{"compound": "monoclinic ZrO2", "space_group": "P21/c", "system": "Hf on Zr's site next to Y on Zr's site, charge +1, spin 1, about C1 symmetry, nucleus: Y with 7 O at 2.17 to 2.37 Å, part of the defect, 2.37 Å from the atom with the most spin", "method": "PBEsol on HSE06 geometries", "remark": "the isotropic part lacks core polarization", "isotropic ⁸⁹Y hyperfine coupling a [MHz]": 2.21, "axial ⁸⁹Y hyperfine coupling b (A∥ = a + 2b) [MHz]": -0.21}
{"compound": "3C-silicon carbide", "system": "B substitutional on C neighboring a B substitutional on C, 3C polytype, charge +1, spin 1/2, about Cs symmetry, nucleus: C with 4 Si at 1.89 to 1.90 Å, 2.97 Å from the atom with the most spin", "method": "HSE", "remark": "probably depends on the cell's size", "principal ¹³C hyperfine value (smallest in size) [MHz]": 8.72, "principal ¹³C hyperfine value (middle in size) [MHz]": 10.3, "principal ¹³C hyperfine value (largest in size) [MHz]": 45.8, "core-polarization part of the isotropic ¹³C hyperfine coupling [MHz]": -14.7}
{"compound": "ordered In0.25Al0.75P", "space_group": "P-43m", "system": "Pt substitutional on In, alloy with ordered site occupancies", "method": "HSE", "remark": "spin-orbit coupling matters here, and is left out; less sure for a partly filled d or f shell; a charge may not be stable; the host's gap may be too narrow", "transition level above valence band (+2/+1) [eV]": 0.01, "transition level below conduction band (+2/+1) [eV]": 2.39}
{"compound": "wurtzite aluminum nitride", "space_group": "P63mc", "system": "Be substitutional on Al neighboring a Sc substitutional on Al, charge +1, spin 1, about C1 symmetry, nucleus: Al with 4 N at 1.86 to 1.89 Å, 1.89 Å from the atom with the most spin", "method": "r²SCAN on HSE06 geometries", "quadrupole coupling eQVzz/h of ²⁷Al [MHz]": 3.16, "net spin on the atom (in its Voronoi cell) [electrons]": -0.003}
{"compound": "monoclinic hafnium oxide", "space_group": "P21/c", "system": "Ta substitutional on Hf neighboring interstitial N, charge -3, spin 1/2, about C1 symmetry, nucleus: Hf with 7 O at 2.06 to 2.20 Å, 3.38 Å from the atom with the most spin", "method": "PBEsol on HSE06 geometries", "remark": "hardly checked against measurements for such a metal; the isotropic part lacks core polarization", "isotropic ¹⁷⁷Hf hyperfine coupling a [MHz]": 11.6, "axial ¹⁷⁷Hf hyperfine coupling b (A∥ = a + 2b) [MHz]": 0.77}
{"compound": "amorphous In-Ga-Zn oxide (In:Ga:Zn = 5:1:6)", "system": "O atom (bonded to 2 In and 2 Zn; 3.37 Å from the defect) at an O vacancy (charge +2; the missing O was bonded to 1 In and 2 Zn; nearest metals In at 2.2 Å, Zn at 2.7 Å, Zn at 2.8 Å, Zn at 2.8 Å and Zn at 3.0 Å)", "method": "HSE06 on r²SCAN geometries", "remark": "such values missed their lab check; a learned potential made the glass; includes a lasting rearrangement of the glass", "quadrupole coupling C_Q of ¹⁷O [MHz]": 1.83}
{"compound": "vacuum-separated Hf0.5Zr0.5O2 (001) slab containing 6 cation planes and constructed from the tetragonal structure (space group P42/nmc)", "system": "3.6 x 3.6 x 5.2 Å reference cell for hkl, interleaved Hf and Zr planes, top and bottom surfaces each with 1 HF adsorbed per 26 Å² cell", "method": "PBEsol on r²SCAN+rVV10 geometries", "remark": "not checked against measurements; the film left that phase as it relaxed, and what it became depends on the search; sensitive to the arrangement of H", "magnitude of the difference between its faces' vacuum levels [eV]": 0.12}
{"compound": "planar-constrained hexagonal h-AlN with 8.33% of the cations replaced by Mg and 8.33% by Si", "system": "εxx = εyy = -2% referred to the wurtzite phase's (0001) plane, one SQS realization, Al40Mg4Si4N48", "method": "r²SCAN+rVV10", "remark": "not checked against measurements", "lattice constant a [Å]": 3.047, "lattice constant c [Å]": 4.559}
{"compound": "the aqueous cleavage of the Si-N bond of Si(NH2)3-NH2 (a cluster model of silicon nitride) by OH⁻", "system": "4 further explicit waters, etchant at 1 mol/L, associative path", "method": "DLPNO-CCSD(T)/CBS//B3LYP-D4 plus ωB97M-V/SMD solvation", "remark": "this method missed its lab check; in ωB97M-V/SMD it lies below a neighboring minimum, so is no barrier from that side", "Gibbs energy of the second transition state relative to the separated reactants (H transfer, 25 °C) [kJ/mol]": 39.1}
{"compound": "isolated Nb adatom on Ag(100)", "method": "r²SCAN+rVV10", "distance to the nearest Ag atom (at the easiest hop's saddle) [Å]": 2.69, "height above the clean surface's outermost atom (at the easiest hop's saddle) [Å]": 2.06, "Bader charge (at the easiest hop's saddle) [e]": 0.50, "magnitude of its Hirshfeld spin moment (at the easiest hop's saddle) [μB]": 3.58}
{"compound": "amorphous InGaZnO_x (In/Ga/Zn molar ratio 3/1/1)", "system": "Ga atom (bonded to 5 O at 1.87 to 2.00 Å), melt-quench model no. 6, without defects", "method": "HSE06 on r²SCAN geometries", "remark": "such values missed their lab check; a learned potential made the glass", "quadrupole coupling C_Q of ⁷¹Ga [MHz]": 6.9}
{"compound": "a-InGaO (In:Ga = 1:5)", "system": "O atom (bonded to 3 Ga; 3.87 Å from the defect) at interstitial H (charge -1; as a hydroxyl; nearest metals Ga at 2.3 Å, Ga at 2.7 Å, Ga at 2.7 Å, Ga at 2.7 Å and In at 2.8 Å)", "method": "LAK on r²SCAN geometries", "remark": "such values missed their lab check; a learned potential made the glass; metals trap two of the electrons, and in HSE06 such forms are almost never as stable as charge +1; includes a lasting rearrangement of the glass; the sign means little, as η is near 1", "quadrupole coupling C_Q of ¹⁷O [MHz]": -3.51}